*CH₃CH₂I → *CH₃CHI + *H on Rh(111) predosed with chlorine to 6.0 atoms nm⁻², 1.01 nm² cell / harmonic transition-state theory on r2SCAN+rVV10//rev-vdW-DF2 (remark: the same calculation in rev-vdW-DF2 missed its lab check on clean surfaces' barriers; the slab's lower magnetic state isn't used) / log10(k1/s⁻¹), forward step, T = 200 °C 3.4 / log10(k1/s⁻¹), forward step, T = 300 °C 5.0 / log10(k1/s⁻¹), forward step, T = 400 °C 6.1 / common logarithm of the rate constant of the back reaction in s⁻¹ per site, at 300 °C and unit coverages 7.2
Al2O3 on GaN(0001), Al atom (bonded to 4 O at 1.73 to 1.82 Å; 3.2 Å from the defect's centre; 1.6 Å into the amorphous Al2O3 from the interface at the Ga face (0001) of GaN) at an O vacancy with added H (charge +3; 2.7 Å into the amorphous Al2O3 from the interface at the Ga face (0001) of GaN) in a stack / r2SCAN ΔSCF on HSE06 geometries (remark: atoms' shifts narrowly missed their lab check; one small model of the interface; the glass has partly ordered; includes a wider rearrangement of the stack; atoms move off their sites; the passivant doesn't stay bonded at the defect; the frozen core made Al's shifts 12% off in test molecules) / Al 2p core-level shift with respect to the mean binding energy in the interior of a-Al₂O₃ without the defect 0.45 eV
diamond cubic Si, Au_Si–Ga_Si center, charge -1, spin 1/2, about Cs symmetry, nucleus: Si with 4 Si at 2.32 to 2.36 Å, 4.69 Å from the atom with the most spin, mean of 2 alike / DD-PBE0 on HSE06 geometries (remark: the isotropic part lacks core polarization) / isotropic hyperfine interaction with the ²⁹Si nucleus -13.2 MHz / A_dip(²⁹Si) (A∥ = A_iso + 2A_dip) -2.47 MHz
a-SiO₂ surface at a coverage of 4.1 OH/nm², band of the Si-O stretch of O bonded to Hf and Si (mixed with the Si-O stretch of OH bonded to Si; the higher in wavenumber of 2 such; one mode per cell) at the reacting site after the step O-H* + (O)2Hf(C5H5)(NMe2)* → (O)3Hf(C5H5)* + HNMe2 (earlier: HfCp(NMe2)3 binds at O-H and loses NMe2 as HNMe2, then the grafted group loses NMe2 as HNMe2 to another O-H), 1.5 nm² cell / r2SCAN+rVV10 (remark: not checked against measurements; one small patch, and a learned potential made the glass; the product may have lower forms) / absolute IR intensity A per cell (E-field perpendicular to the surface) 280 km/mol
a 6-atom Mg cluster on bare ZrN(100), unreacted with the surface / RPBE (remark: the same calculation in r2SCAN+rVV10 missed its lab check; a larger cell may hold a lower, longer shape; the program warned about an electronic state) / total energy difference, heaped or upright configuration minus flat-lying configuration 0.93 eV
a shorted capacitor of wurtzite AlN (0001) between RuAl(110) electrodes, 8 cation planes thick, CsCl-type RuAl strained to fit the film, abrupt single-domain model, polarized from bottom to top, with one N moved from the film's outermost layer into the electrode at the bottom interface, one per 83 Å², neutral cell, planes counted from the interface that the polarization points away from / r2SCAN+rVV10 (remark: not checked against measurements; the electrode is strained by up to 6.2%) / layer-resolved density of states at EF for cation layer 7 0.0053 per eV per cation / layer-resolved density of states at EF for cation layer 8 0.017 per eV per cation
gas-phase reaction Hf(NHtBu)(OMe)3 → Hf(NH2)(OMe)3 + Me2C=CH2 / ωB97M-V//PBE0-D3(BJ) (remark: not checked against measurements) / reaction Gibbs free energy at 298 K and 1 bar 11 kJ/mol
β-Si3N4(0001) with 6.0 F and 6.0 NH per nm², etch step (*N)2(*NH)SiF + CH3F(g) → (*N)2SiF2 + *NH(CH3) (CH3F breaking the Si-N back bond (to *NH)), 1.50 nm² cell / RPBE//r2SCAN+rVV10 (remark: not checked against measurements; the path runs on past a lower adduct) / E_rxn (product minus isolated reactants) 2.95 eV
monoclinic ZrO2 [P21/c], F on O's site next to Nb on Zr's site, charge 0, spin 1, on the O site with 3 Zr at a mean 2.09 Å, about C1 symmetry, nucleus: O with 3 Zr at 2.13 to 2.23 Å and 1 Nb at 2.20 Å, 2.2 Å from the atom with the most spin / r2SCAN on HSE06 geometries (remark: in a test radical the isotropic part was over 25% off the all-electron value) / isotropic part of the ¹⁷O hyperfine tensor -1.89 MHz / anisotropic ¹⁷O hyperfine coupling constant b (A∥ = a + 2b) -1.79 MHz
transformation of NH₂OH plus Ge(GeH₃)₄ into Ge(GeH₃)₃(ONH₂) plus GeH₄ under aqueous conditions, undissociated molecules at 1 mol/L in pure water, no explicit solvent / r2SCAN-D4/SMD//B3LYP-D4 (remark: checked against only a few measurements) / ΔG_rxn at 25 °C 26.1 kJ/mol
BN [F-43m], Si on B's site next to interstitial H, charge 0, C3v symmetry, local vibrational mode: the highest of 2, mainly a stretch of Si-H / HSE06 at r2SCAN's lattice / harmonic vibrational wavenumber 2715 cm^-1
CH₂NH₂(ads) → CH₂(ads) + NH₂(ads) on NiAl(100) with Al termination / rev-vdW-DF2 (remark: this method missed its lab check) / activation energy from the adsorbed reactant 1.30 eV
elementary step SiH₃N(CH₃)₂* → N(CH₃)₂* + SiH₃* over Ni/Si-terminated NiSi(111) at an iPr-dad precoverage of 0.6 per nm², 1.54 nm² cell, iPr-dad: 1,4-diisopropyl-1,4-diazabutadiene / optB88-vdW//rev-vdW-DF2 (remark: the same calculation in rev-vdW-DF2 missed its lab check on clean surfaces' barriers; the top lies below the separated reactants or products) / transition-state energy relative to the gas-phase reactant -1.22 eV
gas-phase ligand exchange Cu(dmap)2 + SiH(CH3)3 → CuH(dmap) + Si(CH3)3(OCH(CH2N(CH3)2)(CH3)), dmap: 1-dimethylamino-2-propoxide / ωB97M-V//ωB97X-D3(BJ) (remark: not checked against measurements) / 298 K reaction enthalpy 34.7 kJ/mol / free enthalpy of reaction ΔrG at 100 °C and 1 bar 20.9 kJ/mol / free enthalpy of reaction ΔrG at 200 °C and 1 bar 17.4 kJ/mol / free enthalpy of reaction ΔrG at 300 °C and 1 bar 13.9 kJ/mol / free enthalpy of reaction ΔrG at 400 °C and 1 bar 10.4 kJ/mol
non-centrosymmetric orthorhombic Pca21 HfO₂ with S on 1.56% of the anion positions, stress-free, Hf32O63S cell, single domain, axis 1 the long one and 3 along the polarization as counted from fluorite / r2SCAN+rVV10 (remark: not checked against measurements) / stiffness coefficient C44 95 GPa / stiffness coefficient C55 99 GPa / stiffness coefficient C66 138 GPa
interstitial O atom in the vicinity of the a-HfO₂/a-InGaZn₄O₇ interface, 0.3 Å into the amorphous HfO2 from interface 2, bonded to 1 O at charge +2, bonded to 1 Hf + 1 In + 1 Zn at charge -2 / HISS (remark: one site in one model; includes a wider rearrangement of the stack; the defect moves or rebonds away from this site; not converged with the cell's size; its depth differs with its charge; the same calculation in HSE06 missed its lab check) / disproportionation energy U_eff for 2 D^q → D^(q+1) + D^(q−1), q = +1 1.03 eV / disproportionation energy U_eff for 2 D^q → D^(q+1) + D^(q−1), q = 0 0.75 eV
gas-phase ligand exchange Ni(acac)2 + Al(CH3)3 → Ni(acac)(CH3) + Al(acac)(CH3)2, acac: acetylacetonate / ωB97X-D3(BJ) (remark: a ground state's spin is unsure) / transition-state entropy at 298 K and 1 bar relative to the separated reactants, triplet path, step 2 of 2 -226.6 J/(mol K) / ZPVE correction to ΔH‡ (triplet path, step 2 of 2, separated-reactant reference) 9.6 kJ/mol
extra Rh atom in PSG with P:Si = 1:8, charge 0, mean over cells' lowest sites / DD-PBE0 on r2SCAN geometries (remark: not checked against measurements; the glass is a bond-switching model) / solution energy relative to an isolated Rh atom -1.16 eV
Pb [Fm3̄m], brittle cleavage parallel to the (111) crystallographic plane, cut between atomic planes 2.88 Å apart / r2SCAN / rigid decohesion energy at an opening of 1.05 Å 0.333 J/m2 / rigid decohesion energy at an opening of 1.4 Å 0.435 J/m2 / rigid decohesion energy at an opening of 1.9 Å 0.532 J/m2 / rigid decohesion energy at an opening of 2.6 Å 0.605 J/m2 / rigid decohesion energy at an opening of 3.6 Å 0.648 J/m2 / unrelaxed cleavage energy at full separation 0.662 J/m2
amorphous In-Ga-Zn oxide (In:Ga:Zn = 1:4:1), In atom (bonded to 5 O; 2.82 Å from the defect) at interstitial H (charge -1; as a hydroxyl; nearest metals Ga at 2.4 Å, Zn at 2.5 Å, Ga at 2.8 Å, In at 2.8 Å and Zn at 3.0 Å) / LAK on r2SCAN geometries (remark: such values missed their lab check, which had only other elements; a learned potential made the glass; metals trap two of the electrons, and in HSE06 such forms are almost never as stable as charge +1) / ¹¹⁵In quadrupolar coupling constant C_Q -140 MHz
glassy GeSe₂, reaction Se-Se + HBr → Se-Br + H-Se of one molecule with one Se-Se bond, mean over 3 typical bonds / r2SCAN on r2SCAN+rVV10 geometries (remark: barely checked against measurements; a learned potential made the glass; probably about 0.2 eV too low, to judge by coupled cluster on molecules; many such bonds gave no path; at some sites the attacked bond doesn't fully break) / reaction barrier measured from the molecule's most stable state beside the bond 1.45 eV
adsorbate-free Pt(111), surface Pt atom (bonded to H and 9 Pt, and to B of the adsorbate; 0.1 Å above the adsorbate-free surface's top heavy atom; one of 2 alike) beside reacted B2H6 (split into B2H3 (on Pt) and 3 × H (on Pt)), coverage 0.94 per nm² / RPBE ΔSCF on r2SCAN+rVV10 geometries (remark: its lab check passed, but had no case like this; other products may be lower) / Pt 4f7/2 core-level binding energy relative to EF (calibrated against one experimental peak) 71.52 eV / Pt 4f7/2 CLS relative to the substrate component 0.45 eV
single Al adatom on Ni(111) with both in-plane lattice constants reduced by 1.5% / transition-state theory on RPBE (remark: not checked against measurements; only a scale, as the barrier is under 3 kT) / hop frequency per pathway in the easiest direction at 25 °C 2.9e+11 s⁻¹ / hop frequency per pathway in the easiest direction at 100 °C 4.5e+11 s⁻¹ / hop frequency per pathway in the easiest direction at 250 °C 7.6e+11 s⁻¹ / hop frequency per pathway in the easiest direction at 400 °C 1e+12 s⁻¹
Pca2₁ Hf₀.₅Zr₀.₅O₂:N (3.12% anion-site substitution, 1.56% of O sites vacant for charge compensation), (111) film at -2% biaxial strain, one quasi-random Hf16Zr16O61N2 cell, single domain, axis 1 the long one and 3 along the polarization as counted from fluorite / LDA (remark: not checked against measurements) / substrate-clamped piezoelectric constant d33,f in the out-of-plane direction -2.24 pm/V